Computed values

1. InNiSn in No. 216, substitutional Co impurity at the Ni site, 1 in 8: r2SCAN meta-GGA lattice parameter a 6.163 Å, average distance from the dopant site to its 8 nearest neighbors 2.653 Å, relative change in volume per atom -0.279 %